Simulation summary

Within rev-vdW-DF2, the band of the torsion of OH bonded to Hf (one mode per cell) at the reacting site before the step O-H* + HfBr4 → O-HfBr3* + HBr on (-111) facet of monoclinic HfO2 hydroxylated to 2.3 terminal and 2.3 bridging OH sites per nm² (slab model with a cell area of 1.3 nm²) (remark: such values missed their lab check in r2SCAN+rVV10) is found to have a ν̃_harm of 528 1/cm.